non-crystalline SiBCN with 8 atom % H (represented by Si<sub>28</sub>B<sub>24</sub>N<sub>54</sub>C<sub>8</sub>H<sub>10</sub>), reaction Si-C + HBr → Si-Br + H-C of one molecule with one Si-C bond, initial state with the molecule next to the bond, one site chosen for a low-lying TS, bond length 1.93 Å, attacked Si neighbors: 3 N + 1 C, leaving C neighbors: 2 B + 2 Si, angles to the bond: 95°, 112°, 129° | r2SCAN+rVV10 (remark: the glass is a bond-switching model) | distance between the attacked Si and the leaving C 1.93 angstrom | distance between the attacked Si and the Br of the molecule 5.61 angstrom | interatomic distance between the reacting molecule's Br and the migrating H 1.46 angstrom | internuclear distance r from the migrating H to the leaving-group C 4.13 angstrom
Al(NEt2)3 adsorbed on α-cristobalite SiO2(101) with 4.9 single silanols per nm², coverage 0.61 per nm², reacted: AlC12H31N3 (with H from the surface, on O) | HSE06-D3//r2SCAN+rVV10 (remark: the same calculation in r2SCAN+rVV10 missed its lab check; counts from the monomer, though the vapour can be largely dimers; other products may be lower) | reactive adsorption energy E<sub>ads</sub> vs. gas-phase adsorbate (more negative = stronger binding) -3.30 eV
amorphous InGaZnO<sub>4</sub> quenched at 270 K/ps, O atom (neighbours Zn at 1.93 Å (which has 4 O), In at 2.09 Å (4 O), In at 2.13 Å (5 O); 2.8 Å from the defect) at an O vacancy (charge +1; the missing O was bonded to 2 In and 1 Ga; nearest metals Ga at 2.0 Å, In at 2.3 Å, In at 2.6 Å, Zn at 2.8 Å and In at 3.1 Å) | HSE06 on r2SCAN geometries (remark: not checked against measurements; a learned potential made the glass; this form is never the stable one in HSE06) | ¹⁷O Fermi contact term -51.5 MHz | smallest-magnitude principal value of the ¹⁷O hyperfine tensor -43.4 MHz | principal ¹⁷O hyperfine coupling constant of intermediate magnitude -44.0 MHz | principal ¹⁷O hyperfine coupling constant of largest magnitude -67.1 MHz
interstitial hydrogen beneath the stepped Mo(321) surface, energetically most favourable site up to 2.15 Å into the slab, at 1.8 H atoms per square nanometre | rev-vdW-DF2 (remark: this method missed its lab check on pure metals) | E<sub>abs</sub>(H) vs. ½ H<sub>2</sub>(g) (exothermic if < 0) 0.58 eV | ΔE vs. H(ads) 1.33 eV
a free-standing (010) film of 6 cation layers cut from polar orthorhombic (Pca21) HfO2, polar axis c, with 1 H2O taken up on each face per 26 Å² cell | r2SCAN on r2SCAN+rVV10 geometries (remark: the same calculation in r2SCAN+rVV10 missed its lab check) | surface energy (mean of both faces, relative to the crystal and free H2O at 0 K) 0.9 J/m2 | adsorption energy per H<sub>2</sub>O relative to the bare film (negative if favorable) -1.994 eV
Si (silicon), S-Al pair (S<sub>Si</sub>–Al<sub>Si</sub>), charge 0, spin 1/2, about Cs symmetry, nucleus: Si with 4 Si at 2.35 to 2.36 Å, 3.66 Å from the atom with the most spin | r2SCAN on HSE06 geometries | ∫(ρ↑ − ρ↓) dV over the atom's Voronoi cell 0.018 electrons
CoSi (cobalt monosilicide) (P2<sub>1</sub>3, no. 198), off-center substitutional B at the Co site | PBEsol (remark: not checked against measurements) | formation energy above that of the most favorable B site, at the Co-rich extreme where the formation energy of a native defect falls to zero 4.39 eV | formation energy above that of the most favorable B site, at the Si-rich extreme where the formation energy of a native defect falls to zero 0.32 eV | relative formation energy of B (most stable site = 0) at chemical potentials midway between the two limits 2.36 eV
CoSi<sub>2</sub> (cobalt disilicide) (Fm-3m, no. 225), fluorite structure, [111] tension superimposed on a constant hydrostatic tension of 2 GPa, other stress components relaxed, stress and strain relative to the hydrostatic state | r²SCAN (remark: the structure may change to another form before the highest stress) | transverse strain perpendicular to the loading direction and to [1-10] at 22.5% tensile strain -4.9 %
BN (boron nitride) (F-43m, no. 216), Si on the N site (Si<sub>N</sub>), 1×10²⁰ cm⁻³ of defects in the -1 charge state, neglecting phonon-carrier scattering | HSE06 (partly with r2SCAN force constants) + T-matrix and Boltzmann transport (remark: the same calculation in r2SCAN missed its lab check on dopants that give free carriers; the defect's scattering is probably a little low) | lattice contribution to thermal conductivity at 300 K including boundary scattering with L<sub>b</sub> = 20 nm 56.7 W m-1 K-1 | lattice contribution to thermal conductivity at 300 K including boundary scattering with L<sub>b</sub> = 100 nm 143 W m-1 K-1 | lattice contribution to thermal conductivity at 300 K including boundary scattering with L<sub>b</sub> = 1000 nm 304 W m-1 K-1
AlMe2Cl adsorbed on AlN(0001), with three F for every four top Al atoms, molecularly adsorbed at 1.00 per nm² | r2SCAN+rVV10 (remark: not checked against measurements; the slab has an unscreened polarization field; counts from the monomer, though the vapour can be largely dimers; at best metastable, as a reacted form is lower in r2SCAN+rVV10; a bond of the surface opens) | adsorbate binding energy E<sub>b</sub> (more negative = stronger binding) -3.38 eV
dissociative attachment process e + SbOCl → O + SbCl⁻ in the gas phase | B2GP-PLYP-D3(BJ)//ωB97X-D3(BJ) (remark: not checked against measurements) | thermochemical onset at 0 K 3.06 eV
the gas-phase ion-pair formation e⁻ + IrOBr4 → IrOBr3⁺ + Br⁻ + e⁻ | ωB97M-V//ωB97X-D3(BJ) (remark: not checked against measurements) | thermochemical onset at 0 K 7.19 eV
Si<sub>2</sub>ON<sub>2</sub> (disilicon dinitride oxide) (Cmc2<sub>1</sub>, no. 36), Bi on the Si site (Bi<sub>Si</sub>) | HSE06 (remark: spin-orbit coupling matters here, and is left out; the host's gap may be too narrow; this method missed its lab check) | transition level ε(-3/-4) measured from the VBM 5.75 eV | transition level ε(-3/-4) measured down from the CBM 0.84 eV
the reaction CH2NH2* → CHNH2* + H* on Si-terminated TaSi2(10-12) | optB88-vdW//rev-vdW-DF2 (remark: not checked against measurements; the surface itself rearranges) | reaction energy relative to isolated adsorbed species, without coadsorbate interactions 0.38 eV
Ru (ruthenium) (P6<sub>3</sub>/mmc, no. 194), atomic chlorine adsorbed on the (0001) surface, close-packed B step with a triangular microfacet, on unreconstructed stepped (01-19) with terraces averaging 10.5 Å wide between alternating A- and B-type steps, one Cl every 8.1 Å along the step | RPBE on rescaled PBEsol geometries (remark: not checked against measurements; a single point with large forces left, so relaxing it would change the energy) | energy gain on moving from the preferred terrace site to the preferred step site (positive if more stable at the step) 0.24 eV | step energy change Δβ per unit length (Cl moved from terrace to step) -30 meV/Å | dilute-limit Boltzmann estimate of log10(best step site occupancy/best terrace site occupancy) at 25 °C 4.1 | dilute-limit Boltzmann estimate of log10(best step site occupancy/best terrace site occupancy) at 200 °C 2.6 | dilute-limit Boltzmann estimate of log10(best step site occupancy/best terrace site occupancy) at 400 °C 1.8
gaseous Ir(C5Me5)(C2H4)2, name: bis(ethylene)(pentamethylcyclopentadienyl)iridium | ωB97M-V without VV10//ωB97X-D3(BJ) (remark: not checked against measurements) | isotropic static electronic polarizability 29.1 Å3
CsCl-type NiAl Σ3 (112)[1-10] symmetric tilt boundary with interstitial N, areal solute density 1.24 atoms/nm² | PBEsol + Landauer transport (remark: the same calculation in r2SCAN missed its lab check on pure metals' clean boundaries) | RA_doped − RA_clean 0.188 fΩ m² | resistance-area product 0.469 fΩ m² | mean electron reflectance 33.0 % | Landauer conductance per unit cross-sectional area 0.7039 ×10¹⁵ S/m²
single interstitial Cu atom in a-Hf<sub>2</sub>Si<sub>2</sub>O<sub>5</sub>N<sub>2</sub>, in charge state +2, E<sub>F</sub> = (E<sub>VBM</sub> + E<sub>CBM</sub>)/2, averaged over the most favourable site per cell | r²SCAN (remark: not checked against measurements; a learned potential made the glass) | solution energy referenced to bulk Cu 2.21 eV | formation energy with μ_Cu set to the energy of an isolated Cu atom -1.69 eV
gaseous HfCl3(NEt2), name: trichloro(diethylamido)hafnium | ωB97X-D3(BJ) | zero-point vibrational energy 3.901 eV
GaN:Ca,Si (8.33 and 8.33 cat%, respectively), layered hexagonal structure with the layers fixed flat, relaxed lattice parameters and positions (zero stress), one Ga<sub>40</sub>Ca<sub>4</sub>Si<sub>4</sub>N<sub>48</sub> SQS, no configurational averaging | LDA (remark: not checked against measurements) | energy relative to the wurtzite-type (B4) structure 409.2 meV per formula unit
noncentrosymmetric orthorhombic Pca2₁ polymorph of ZrO<sub>2</sub>, (011) thin film under +3% biaxial strain | r2SCAN+rVV10 | mean Born effective charge on Zr atoms 5.36 e | mean Born effective charge on O atoms -2.68 e
Ga on In's site with added H near the interface of amorphous HfO2 on amorphous In2O3, 3.1 Å into the amorphous In2O3 from interface 1 | HSE06 (remark: one site in one model; a metastable level; the glass itself may hold the carrier; this method missed its lab check) | thermodynamic transition level ε(+2/+1) relative to the valence band maximum of amorphous In<sub>2</sub>O<sub>3</sub> 0.78 eV
NiSi (nickel monosilicide) (Pnma, no. 62), MnP structure with b < a < c, under uniaxial tensile stress in the [010] direction | r²SCAN | ΔV/V<sub>0</sub> at 12.5% tensile strain 0.5 % | ΔV/V<sub>0</sub> at 15% tensile strain -0.3 % | ΔV/V<sub>0</sub> at 15.8% tensile strain -0.4 % | ΔV/V<sub>0</sub> at 16.6% tensile strain -0.7 % | ΔV/V<sub>0</sub> at 17.5% tensile strain -1.1 % | ΔV/V<sub>0</sub> at 18.1% tensile strain -1.4 %
CF<sub>4</sub> on the (0001) face of hydroxylated hexagonal La<sub>2</sub>O<sub>3</sub> with 10.0 OH/nm², molecularly adsorbed at 0.83 per nm² | r2SCAN+rVV10 (remark: one of several forms of this termination; the surface is metastable, as it has a lower form) | substrate deformation energy E<sub>def</sub>,sub 0.01 eV | adsorbate distortion energy 0.00 eV | E<sub>int</sub> between the deformed adsorbate and surface -0.31 eV | nonlocal correlation contribution to the adsorption energy (dispersion) -0.21 eV | ΔE<sub>ZPE</sub> on adsorption 0.01 eV | highest-frequency harmonic mode of the adsorbate 1239 cm^-1